Relaxed structures from a DFT study of interstitial O near the interface of amorphous Al2O3 on amorphous InGa3Zn2O8

They can include metastable forms and reference structures, such as a clean host or a free molecule. Learned potentials proposed many of the starting structures, and made any amorphous part.

A periodic cell (Al52Ga30In10O159Zn20, charge -2), relaxed in r2SCAN:
271
Lattice="11 0 0 0 11 0 0 0 25.3497" pbc="T T T"
Ga 8.374 3.891 0.215
O 7.857 9.357 0.225
O 0.285 9.891 0.269
In 2.516 3.878 0.419
Zn 7.553 0.326 0.713
Zn 3.621 0.652 0.685
O 5.626 7.162 0.751
Ga 9.579 9.077 0.916
Ga 5.541 5.211 0.981
Ga 3.428 7.31 1.009
O 3.68 5.442 1.144
O 5.772 3.175 1.203
O 8.94 5.447 1.16
In 10.972 6.177 1.247
O 1.505 7.711 1.197
O 8.992 2.802 1.586
O 2.981 2.263 1.668
Zn 10.931 2.843 1.676
O 3.28 10.057 1.7
O 0.343 0.96 1.768
Zn 1.418 9.708 1.901
O 8.973 10.547 2.116
O 6.259 0.343 2.182
O 0.771 4.446 2.297
O 9.848 7.787 2.31
Ga 6.016 2.09 2.63
O 5.983 5.479 2.825
Zn 8.282 6.354 2.78
O 3.907 7.761 2.786
O 7.262 7.954 3.12
Ga 10.25 0.367 3.182
Zn 8.726 3.62 3.279
Ga 5.61 7.269 3.367
Ga 3.817 9.797 3.427
Ga 2.803 1.989 3.454
In 7.279 9.983 3.451
O 0.358 9.818 3.598
O 4.62 2.516 3.871
O 7.279 2.459 3.908
O 0.901 6.695 3.853
Zn 4.761 4.56 3.965
Ga 10.675 8.062 3.951
O 2.854 0.303 4.1
Ga 1.224 4.776 4.056
O 9.942 1.872 4.273
O 8.698 5.19 4.316
Zn 2.751 7.092 4.337
O 5.408 9.613 4.307
O 1.705 2.919 4.543
O 3.05 5.179 4.651
O 8.681 10.665 4.876
O 2.945 8.87 5.016
Zn 1.607 10.311 5.131
Ga 8.218 1.488 5.217
O 5.159 7.113 5.197
Ga 5.396 2.365 5.605
O 9.946 7.975 5.602
O 5.851 4.183 5.669
O 0.424 4.673 5.777
O 6.54 0.977 5.943
Zn 10.597 2.89 5.866
Ga 4.652 8.79 5.941
In 7.766 4.902 6.214
O 8.64 2.805 6.543
In 2.339 3.868 6.53
Zn 4.753 5.79 6.515
Zn 10.662 6.308 6.56
O 3.929 2.438 6.724
In 9.043 9.541 6.671
O 0.496 10.276 6.651
O 4.491 10.43 6.866
O 6.993 9.108 7.105
O 0.87 2.421 7.358
O 1.264 7.07 7.37
O 9.122 5.705 7.489
Ga 6.259 10.795 7.464
Zn 1.446 0.575 7.731
O 3.452 5.129 7.735
O 6.264 5.886 7.749
O 4.193 8.009 7.738
Ga 0.773 8.737 7.745
O 8.707 0.174 8.052
O 6.075 1.324 8.51
Ga 4.388 1.988 8.453
O 10.046 8.803 8.466
Ga 3.789 9.788 8.498
In 7.966 2.209 8.627
Zn 2.776 6.722 8.671
In 6.204 7.806 8.719
O 3.114 0.747 8.841
O 1.99 9.529 8.835
Ga 0.316 2.704 9.138
Ga 5.546 4.869 9.229
Zn 8.814 5.15 9.31
O 5.481 9.813 9.341
O 7.168 4.025 9.414
O 9.646 3.254 9.485
O 0.222 0.823 9.58
O 4.449 3.356 9.689
O 1.565 3.905 9.695
Ga 9.544 10.907 9.74
O 4.907 6.457 10.032
O 7.785 7.274 10.009
Ga 9.527 7.868 9.976
Zn 1.883 0.008 10.315
O 8.295 1.052 10.519
O 10.105 6.202 10.463
O 1.944 7.048 10.496
Ga 2.96 3.268 10.779
O 9.861 9.476 10.974
Zn 5.723 10.49 11.13
In 0.903 5.362 11.218
O 2.984 9.812 11.328
O 2.335 1.652 11.459
In 9.136 2.578 11.645
Ga 4.914 7.13 11.75
Zn 7.956 6.287 11.865
Ga 2.156 8.277 11.867
O 5.838 8.746 11.91
O 0.052 3.45 11.994
O 2.98 4.522 12.061
O 5.162 1.023 12.181
O 8.343 4.419 12.245
Zn 3.483 0.226 12.616
O 6.12 6.151 12.67
Ga 0.982 1.62 12.775
Ga 9.903 9.156 12.837
O 10.219 1.101 12.864
O 3.497 7.5 12.912
O 8.479 7.945 12.93
O 0.637 8.323 13.04
O 0.499 5.664 13.316
O 1.798 0.073 13.511
Ga 6.139 1.84 13.505
Ga 6.829 8.666 13.483
Zn 3.917 4.097 13.618
O 7.972 2.123 13.69
Al 0.088 4.034 13.709
O 5.924 3.74 13.784
Al 7.955 3.983 13.91
O 6.817 10.436 13.875
O 1.309 2.83 14.1
Al 0.638 7.046 14.344
Al 5.946 5.79 14.408
O 9.752 10.06 14.426
Ga 9.461 0.971 14.646
O 9.626 3.881 14.641
Al 3.738 7.514 14.75
O 7.655 5.539 14.797
O 4.218 5.718 14.841
O 5.829 7.672 14.836
O 3.329 9.319 15.045
Al 1.949 10.489 15.137
O 5.544 1.426 15.241
O 2.107 6.797 15.245
O 10.285 7.307 15.417
O 3.31 3.439 15.505
Al 6.578 10.989 15.492
Al 1.52 2.517 15.869
Al 2.647 5.14 15.86
Al 8.656 6.573 15.936
Al 9.926 9.04 15.924
O 8.202 0.41 16.048
O 2.338 0.94 16.042
O 10.621 1.877 15.986
O 8.227 8.369 16.035
O 0.67 9.671 16.071
Al 4.823 2.778 16.239
O 0.926 4.292 16.152
Al 9.919 3.578 16.441
O 5.751 9.805 16.451
O 5.812 4.104 16.643
Al 6.524 8.156 16.672
Al 4.085 9.412 16.656
O 4.211 7.692 16.943
O 8.199 2.942 16.963
O 9.149 5.188 16.964
O 7.04 6.452 17.138
Al 7.336 4.535 17.291
Al 8.107 1.317 17.564
O 2.763 5.35 17.603
O 4.362 1.92 17.686
O 2.97 10.186 17.665
O 1.671 2.531 17.821
Al 1.203 9.624 17.79
Al 2.776 1.015 17.935
Al 3.04 7.015 18.115
Al 1.295 4.369 18.201
O 1.544 7.959 18.213
O 10.314 9.135 18.175
O 6.636 0.651 18.308
O 10.443 3.472 18.253
O 6.9 8.585 18.412
O 1.003 0.207 18.617
O 9.467 0.862 18.593
Al 0.055 1.819 18.568
O 0.251 5.751 18.613
Al 9.571 5.072 18.928
Al 7.399 6.911 18.895
Al 10.887 7.451 18.956
O 7.629 4.809 19.067
O 9.133 6.908 19.103
Al 5.226 1.587 19.213
Al 6.486 10.096 19.34
Al 9.563 10.259 19.384
O 3.497 0.933 19.71
O 4.857 9.378 19.706
O 3.604 6.84 19.763
O 2.005 4.257 20.016
O 6.066 2.947 20.119
O 6.107 6.492 20.063
O 8.049 10.038 20.231
O 0.592 1.893 20.29
Al 1.094 0.155 20.506
Al 6.302 4.742 20.455
O 5.855 0.504 20.622
O 2.207 9.738 20.61
O 9.885 4.717 20.671
O 0.302 7.526 20.683
Al 5.034 7.842 20.656
Al 3.878 10.475 20.698
Al 3.054 5.502 20.757
O 10.536 10.345 20.818
Al 1.438 3.07 21.21
O 4.483 4.635 21.369
Al 6.666 1.874 21.464
Al 0.152 5.838 21.503
Al 1.842 8.145 21.538
O 6.346 8.549 21.709
O 1.918 6.242 21.891
O 3.698 8.195 21.902
Al 7.705 9.553 21.904
O 8.349 2.341 21.979
O 7.292 4.89 22.018
Al 8.979 4.225 22.135
O 2.798 2.462 22.245
O 1.13 0.381 22.31
O 0.531 3.986 22.385
O 4.03 10.935 22.498
Al 4.233 3.43 22.645
Al 10.736 10.168 22.615
O 9.2 9.047 22.734
O 5.723 2.486 22.842
O 9.9 6.041 22.761
O 7.212 0.066 22.887
Al 2.598 0.845 23.056
O 0.921 8.81 23.051
Al 6.664 5.752 23.443
Al 8.524 1.332 23.457
O 5.089 6.371 23.471
Al 4.302 7.894 23.498
Al 5.484 10.781 23.54
Al 9.335 7.462 23.55
O 10.036 0.472 23.886
O 9.338 3.788 23.935
Al 0.105 3.975 24.056
O 7.671 7.088 24.06
O 5.445 9.132 24.195
O 4.105 3.488 24.414
O 2.963 7.986 24.646
O 2.174 0.567 24.712
Al 5.765 2.606 24.76
O 6.699 4.558 24.827
Al 1.139 8.371 24.79
O 5.187 0.867 24.9
O 7.593 1.915 24.861
O 0.977 5.169 24.997
O 10.344 7.694 24.995
O 0.566 2.595 25.076
Al 6.654 8.168 25.081
Al 0.455 0.748 25.231

A periodic cell (Al52Ga30In10O159Zn20, charge +1, net moment 1 μB), relaxed in r2SCAN:
271
Lattice="11 0 0 0 11 0 0 0 25.3497" pbc="T T T"
Ga 8.358 3.897 0.236
O 7.865 9.38 0.23
O 0.278 9.909 0.287
In 2.508 3.906 0.438
Zn 7.559 0.331 0.706
Zn 3.603 0.679 0.676
O 5.623 7.197 0.762
Ga 9.583 9.09 0.93
Ga 5.539 5.231 0.957
Ga 3.422 7.34 1.004
O 5.79 3.186 1.212
O 3.682 5.472 1.163
O 8.944 5.455 1.164
In 10.971 6.19 1.234
O 1.505 7.727 1.198
O 8.959 2.814 1.63
O 2.988 2.291 1.672
Zn 10.905 2.874 1.692
O 3.284 10.11 1.728
O 0.36 0.995 1.768
Zn 1.437 9.704 1.903
O 8.98 10.552 2.142
O 6.266 0.34 2.171
O 0.779 4.467 2.311
O 9.86 7.791 2.328
Ga 6.021 2.079 2.616
O 6.008 5.489 2.798
Zn 8.303 6.389 2.774
O 3.922 7.825 2.774
O 7.263 7.983 3.127
Ga 10.288 0.378 3.153
Zn 8.655 3.656 3.293
Ga 5.618 7.273 3.289
Ga 2.803 1.997 3.447
Ga 3.845 9.863 3.446
In 7.283 10.003 3.457
O 0.368 9.828 3.605
O 4.631 2.526 3.862
Zn 4.763 4.557 3.887
O 0.953 6.722 3.879
O 7.245 2.419 3.972
Ga 10.705 8.066 3.958
O 2.848 0.337 4.136
Ga 1.254 4.819 4.059
O 9.984 1.839 4.289
O 8.716 5.221 4.322
Zn 2.805 7.13 4.314
O 5.414 9.787 4.394
O 1.726 2.939 4.56
O 3.099 5.196 4.663
O 8.631 10.66 4.948
O 2.951 8.904 5.042
O 5.154 7.217 5.132
Zn 1.595 10.322 5.128
Ga 8.3 1.501 5.235
Ga 5.496 2.43 5.549
O 5.901 4.246 5.622
O 10.041 7.984 5.645
Zn 10.693 2.913 5.825
O 0.51 4.699 5.81
Ga 4.637 8.852 5.951
O 6.661 1.154 6.182
In 7.808 4.975 6.222
Zn 4.823 5.847 6.37
O 8.755 2.862 6.517
In 2.439 3.837 6.479
Zn 10.722 6.304 6.584
O 4.031 2.403 6.705
In 9.086 9.536 6.686
O 0.552 10.271 6.704
O 4.538 10.437 6.992
O 7.063 9.122 7.218
O 0.928 2.461 7.415
Ga 6.314 10.787 7.429
O 9.17 5.746 7.529
O 1.294 7.015 7.519
Zn 1.477 0.605 7.71
O 3.65 5.052 7.696
O 6.303 5.997 7.66
O 4.213 8.029 7.753
Ga 0.835 8.725 7.774
O 8.772 0.22 8.088
Ga 4.398 1.876 8.417
In 7.983 2.205 8.477
O 10.086 8.825 8.47
Zn 2.904 6.688 8.594
Ga 3.836 9.755 8.645
O 6.077 1.151 8.735
In 6.161 7.799 8.784
O 3.087 0.696 8.852
Ga 5.384 4.791 8.903
O 2.024 9.425 8.945
O 7.063 3.973 9.094
Ga 0.304 2.723 9.165
Zn 8.71 5.103 9.264
O 9.6 3.22 9.552
O 4.42 3.256 9.636
O 5.465 9.69 9.607
O 0.2 0.857 9.663
O 1.535 3.935 9.817
Ga 9.541 10.936 9.784
O 4.754 6.266 9.901
Ga 9.458 7.913 9.912
O 7.735 7.321 10.071
Zn 1.85 10.985 10.318
O 9.997 6.245 10.485
Zn 6.244 0.232 10.576
O 8.17 0.996 10.58
O 2.177 6.84 10.734
Ga 2.992 3.245 10.779
O 9.794 9.478 10.987
In 0.689 5.331 11.227
O 2.97 9.798 11.32
O 2.374 1.665 11.47
Ga 3.938 6.26 11.552
In 9.133 2.562 11.694
Zn 8.155 6.314 11.809
Ga 2.158 8.337 11.951
O 5.284 1.004 12.086
O 10.969 3.494 12.109
O 3.358 4.543 12.052
O 8.204 4.449 12.159
O 5.898 6.582 12.316
O 5.871 7.918 12.275
Zn 3.622 0.179 12.511
O 10.257 0.985 12.808
Ga 1.02 1.524 12.78
Ga 9.909 9.204 12.846
O 3.432 7.417 12.967
O 8.56 7.868 13.008
O 0.614 8.346 13.026
O 0.586 5.663 13.315
Ga 6.191 1.8 13.44
O 1.929 0.031 13.493
O 8.033 2.101 13.651
O 5.991 3.639 13.652
Zn 4.138 4.129 13.748
Al 7.819 4.07 13.846
Ga 7.013 8.508 13.813
Al 0.155 4.056 13.895
O 6.721 10.276 13.896
O 1.375 2.761 14.034
Al 0.69 7.072 14.316
O 9.701 10.031 14.472
Ga 9.442 0.948 14.615
O 9.52 4.012 14.614
O 7.507 5.629 14.76
Al 3.757 7.513 14.773
O 4.236 5.73 14.98
O 5.808 7.659 15.037
O 3.404 9.309 15.071
Al 2.039 10.491 15.138
O 5.543 1.425 15.193
O 2.114 6.831 15.271
O 10.342 7.307 15.4
O 3.319 3.464 15.51
Al 6.525 10.966 15.478
Al 5.901 5.822 15.607
Al 8.771 6.508 15.741
Al 1.522 2.521 15.812
O 0.85 4.316 15.821
Al 2.557 5.153 15.845
O 10.577 1.92 15.89
O 8.148 0.4 16.019
O 2.358 0.97 16.04
O 8.228 8.263 15.992
Al 9.978 9.031 15.997
O 0.72 9.679 16.034
Al 4.816 2.757 16.198
Al 9.848 3.577 16.394
O 5.861 4.176 16.481
O 5.763 9.821 16.54
Al 4.1 9.368 16.72
Al 6.593 8.23 16.77
O 9.04 5.203 16.933
O 8.153 2.903 16.991
O 4.148 7.656 17.012
O 6.76 6.41 17.159
Al 7.373 4.453 17.381
Al 8.072 1.262 17.56
O 2.661 5.322 17.591
O 2.97 10.216 17.643
O 4.39 2 17.691
O 1.642 2.6 17.758
Al 1.223 9.655 17.762
Al 2.779 1.051 17.918
Al 2.955 6.994 18.142
O 10.254 9.153 18.066
O 10.421 3.499 18.194
O 1.491 7.985 18.216
O 6.616 0.641 18.335
Al 1.303 4.36 18.361
O 9.47 0.865 18.545
Al 0.033 1.837 18.544
O 6.956 8.565 18.474
O 1 0.242 18.573
O 0.227 5.753 18.581
Al 10.858 7.456 18.947
Al 9.568 5.086 18.953
Al 7.353 6.86 18.952
O 7.604 4.826 19.093
O 9.102 6.899 19.064
Al 5.221 1.589 19.233
Al 6.471 10.087 19.406
Al 9.555 10.271 19.354
O 3.486 0.956 19.676
O 4.818 9.374 19.652
O 3.548 6.818 19.774
O 6.065 2.938 20.138
O 1.988 4.265 20.077
O 6.05 6.468 20.093
O 0.589 1.924 20.249
O 8.061 10.11 20.235
Al 1.095 0.173 20.477
Al 6.233 4.727 20.543
O 5.807 0.489 20.632
Al 4.999 7.856 20.643
O 2.204 9.757 20.588
O 9.88 4.729 20.674
O 0.285 7.52 20.668
Al 3.878 10.492 20.683
Al 3.036 5.521 20.832
O 10.554 10.331 20.768
Al 1.406 3.053 21.261
O 4.464 4.628 21.401
Al 6.666 1.84 21.497
Al 0.133 5.854 21.542
Al 1.823 8.171 21.538
O 6.347 8.613 21.608
O 1.888 6.269 21.935
O 3.687 8.206 21.892
Al 7.707 9.594 21.902
O 8.347 2.366 21.977
O 7.279 4.903 22.039
Al 8.967 4.236 22.151
O 1.108 0.424 22.273
O 2.782 2.469 22.266
O 0.493 3.995 22.401
O 4.01 10.942 22.49
Al 10.726 10.197 22.594
Al 4.219 3.421 22.681
O 9.195 9.075 22.722
O 9.863 6.053 22.768
O 7.198 0.122 22.857
O 5.713 2.486 22.853
O 0.913 8.847 23.041
Al 2.578 0.84 23.053
Al 8.54 1.382 23.469
Al 6.659 5.778 23.46
O 5.083 6.399 23.462
Al 4.29 7.92 23.497
Al 5.469 10.81 23.534
Al 9.323 7.491 23.555
O 10.039 0.493 23.878
O 9.322 3.782 23.951
Al 0.088 3.98 24.079
O 7.657 7.125 24.054
O 5.461 9.15 24.157
O 4.105 3.506 24.441
O 2.959 8.028 24.646
O 2.156 0.566 24.705
Al 5.761 2.61 24.775
O 6.693 4.585 24.836
Al 1.131 8.403 24.787
O 5.178 0.878 24.904
O 7.591 1.932 24.874
O 0.974 5.183 24.996
O 10.342 7.715 24.993
O 0.555 2.61 25.097
Al 6.651 8.203 25.084
Al 0.449 0.764 25.24

A periodic cell (Al52Ga30In10O159Zn20, charge +1, net moment 1 μB), relaxed in r2SCAN:
271
Lattice="11 0 0 0 11 0 0 0 25.3497" pbc="T T T"
Ga 8.35 3.912 0.235
O 7.846 9.374 0.219
O 0.265 9.906 0.269
In 2.5 3.912 0.419
Zn 7.531 0.323 0.694
Zn 3.589 0.696 0.675
O 5.602 7.198 0.733
Ga 5.528 5.234 0.949
Ga 9.569 9.091 0.917
Ga 3.419 7.343 0.986
O 5.776 3.196 1.202
O 3.671 5.474 1.154
O 8.927 5.473 1.169
O 1.498 7.728 1.188
In 10.962 6.194 1.251
O 8.966 2.838 1.622
O 0.354 0.99 1.744
O 2.976 2.309 1.666
Zn 10.912 2.872 1.694
O 3.284 10.107 1.699
Zn 1.435 9.716 1.873
O 8.964 10.559 2.112
O 6.246 0.36 2.172
O 0.765 4.468 2.333
O 9.85 7.803 2.333
Ga 6.028 2.105 2.615
O 6.003 5.507 2.785
Zn 8.294 6.408 2.793
O 3.917 7.832 2.755
Ga 10.271 0.382 3.124
O 7.247 8.001 3.118
Zn 8.669 3.721 3.271
Ga 5.607 7.285 3.289
Ga 2.811 2.035 3.443
Ga 3.852 9.873 3.414
In 7.265 10.019 3.441
O 0.365 9.841 3.57
O 7.268 2.475 3.931
O 4.634 2.558 3.86
Zn 4.765 4.589 3.889
O 0.943 6.725 3.876
Ga 10.717 8.086 3.949
O 2.887 0.365 4.098
Ga 1.253 4.823 4.077
O 10.02 1.854 4.248
O 8.702 5.255 4.346
Zn 2.798 7.141 4.294
O 5.402 9.793 4.392
O 1.741 2.947 4.591
O 3.097 5.21 4.681
O 8.636 10.696 4.889
O 2.922 8.925 5.007
O 5.103 7.231 5.117
Zn 1.597 10.378 5.052
Ga 8.322 1.544 5.171
Ga 5.469 2.478 5.557
O 5.876 4.28 5.615
O 10.107 8.056 5.663
Zn 10.743 2.897 5.814
O 0.531 4.714 5.833
Ga 4.585 8.861 5.937
O 6.656 1.195 6.109
In 7.795 4.955 6.272
Zn 4.791 5.876 6.383
O 8.806 2.867 6.456
In 2.456 3.893 6.523
Zn 10.743 6.33 6.588
In 9.073 9.578 6.635
O 0.645 10.404 6.665
O 4.04 2.435 6.758
O 4.489 10.447 6.979
O 7.047 9.188 7.128
Ga 6.268 10.831 7.308
O 0.986 2.483 7.438
O 9.189 5.779 7.508
O 1.299 7.103 7.483
Zn 1.711 0.671 7.613
O 6.308 6.062 7.597
Ga 0.886 8.832 7.675
O 3.647 5.117 7.771
O 4.197 8.039 7.758
O 8.88 0.263 7.968
In 8.056 2.16 8.398
Ga 4.485 1.935 8.473
O 10.162 9.018 8.472
Zn 2.855 6.752 8.649
O 6.136 1.116 8.694
In 6.194 7.843 8.692
Ga 3.863 9.765 8.676
O 7.112 3.953 8.752
O 3.172 0.75 8.901
Ga 5.455 4.838 8.888
O 2.043 9.502 8.899
Ga 0.373 2.698 9.194
Zn 8.884 5.038 9.231
O 9.634 3.148 9.534
O 5.47 9.651 9.631
Ga 9.665 10.782 9.621
O 4.535 3.302 9.687
O 0.219 0.881 9.776
O 7.9 7.558 9.828
O 1.612 3.886 9.89
Ga 9.683 7.901 9.868
O 5.063 6.276 10.008
O 10.278 6.241 10.217
Zn 1.885 0.025 10.308
Zn 6.339 0.163 10.521
O 8.263 0.801 10.51
O 2.348 6.886 10.698
Ga 3.118 3.296 10.856
O 9.947 9.434 10.984
O 8.03 5.104 11.246
In 0.828 5.368 11.218
O 2.988 9.799 11.282
O 2.485 1.693 11.542
In 9.325 2.217 11.629
Zn 7.498 6.981 11.583
Ga 4.231 6.464 11.673
Ga 2.162 8.35 11.947
O 5.367 0.998 12.003
O 3.523 4.667 12.047
O 10.806 3.595 12.083
O 8.084 4.077 12.071
O 5.832 7.253 12.406
Zn 3.752 0.108 12.476
Ga 9.859 9.197 12.85
O 10.401 0.872 12.868
Ga 1.179 1.378 12.858
O 8.367 8.061 12.978
O 0.586 8.316 12.992
O 3.355 7.472 13.066
O 0.71 5.614 13.303
Ga 6.227 1.706 13.427
O 2.096 10.937 13.542
O 8.093 2.032 13.617
O 6.039 3.567 13.637
Ga 6.623 8.431 13.64
Al 0.128 4.034 13.831
Zn 4.188 4.158 13.752
O 6.487 10.224 13.884
O 1.328 2.736 14.012
Al 7.798 3.969 13.971
Al 0.73 7.051 14.275
O 9.7 10.009 14.503
O 9.505 4.016 14.585
Ga 9.463 0.896 14.666
O 7.478 5.59 14.748
Al 3.722 7.503 14.869
O 4.223 5.717 15.006
O 5.525 1.41 15.18
O 5.794 7.649 15.153
O 3.453 9.282 15.18
Al 2.102 10.441 15.215
O 2.08 6.809 15.336
O 10.332 7.267 15.29
O 3.299 3.447 15.485
Al 6.455 10.912 15.482
Al 5.881 5.827 15.649
Al 8.773 6.49 15.706
Al 1.492 2.508 15.807
O 0.808 4.28 15.82
O 10.562 1.911 15.895
Al 2.525 5.122 15.851
O 8.084 0.385 15.989
Al 9.996 8.97 15.982
O 0.73 9.634 16.049
O 2.331 0.968 16.05
O 8.306 8.208 16.115
Al 4.791 2.737 16.194
Al 9.873 3.592 16.393
O 5.854 4.15 16.471
O 5.777 9.794 16.621
Al 6.662 8.22 16.796
Al 4.123 9.313 16.846
O 8.151 2.896 16.945
O 9.042 5.197 16.913
O 4.103 7.594 17.059
O 6.755 6.373 17.191
Al 7.373 4.445 17.376
Al 8.043 1.253 17.535
O 2.637 5.268 17.602
O 2.937 10.21 17.65
O 4.368 1.983 17.688
O 1.616 2.587 17.766
Al 1.197 9.626 17.793
Al 2.751 1.043 17.927
O 10.267 9.129 18.104
O 10.399 3.486 18.203
Al 2.91 6.937 18.165
O 1.476 7.957 18.249
O 6.605 0.641 18.348
Al 1.284 4.332 18.39
O 9.451 0.849 18.512
Al 0.009 1.821 18.546
O 6.955 8.531 18.518
O 0.975 0.231 18.58
O 0.216 5.733 18.599
Al 9.559 5.062 18.978
Al 7.347 6.827 18.975
Al 10.84 7.437 18.976
O 7.607 4.785 19.097
O 9.092 6.866 19.104
Al 5.203 1.568 19.231
Al 6.456 10.061 19.426
Al 9.546 10.268 19.351
O 4.78 9.357 19.604
O 3.462 0.945 19.679
O 3.531 6.783 19.787
O 6.049 2.907 20.146
O 1.975 4.25 20.097
O 6.034 6.433 20.1
O 8.056 10.137 20.236
O 0.563 1.916 20.253
Al 1.08 0.166 20.479
Al 6.216 4.694 20.547
O 5.771 0.455 20.632
Al 4.978 7.837 20.612
O 2.182 9.747 20.586
O 9.879 4.7 20.694
O 0.273 7.495 20.693
Al 3.863 10.472 20.678
O 10.538 10.327 20.771
Al 3.026 5.499 20.858
Al 1.391 3.033 21.273
O 4.455 4.599 21.406
Al 6.654 1.8 21.499
Al 1.809 8.161 21.54
O 6.335 8.634 21.538
Al 0.133 5.829 21.567
O 3.68 8.215 21.872
Al 7.698 9.595 21.892
O 8.333 2.355 21.971
O 7.265 4.886 22.037
O 1.889 6.262 21.959
Al 8.944 4.212 22.151
O 1.091 0.418 22.274
O 2.771 2.448 22.266
O 0.507 3.996 22.416
O 3.991 10.928 22.488
Al 10.709 10.191 22.593
Al 4.211 3.391 22.677
O 9.178 9.068 22.72
O 7.182 0.125 22.843
O 9.857 6.035 22.786
O 5.702 2.457 22.853
O 0.897 8.842 23.038
Al 2.564 0.824 23.052
Al 6.643 5.774 23.447
O 5.071 6.403 23.429
Al 8.532 1.39 23.472
Al 4.276 7.92 23.478
Al 5.453 10.814 23.527
Al 9.313 7.483 23.551
O 10.025 0.493 23.875
O 9.309 3.759 23.947
O 7.641 7.123 24.033
Al 0.073 3.985 24.085
O 5.458 9.146 24.124
O 4.1 3.5 24.433
O 2.947 8.027 24.63
O 2.145 0.564 24.704
Al 5.754 2.603 24.773
O 6.686 4.59 24.828
Al 1.116 8.397 24.78
O 5.169 0.87 24.907
O 7.576 1.928 24.875
O 0.953 5.188 25.008
O 10.324 7.711 24.994
O 0.554 2.614 25.09
Al 6.638 8.199 25.064
Al 0.436 0.766 25.228
